r2SCAN meta-GGA run on ZrSc4N4 in I4/m finished: product of λ and the phonons' mean square energy in r2SCAN, with any correction for spin-orbit coupling = 588 meV², logarithmic mean energy of the phonons that couple = 39.1 meV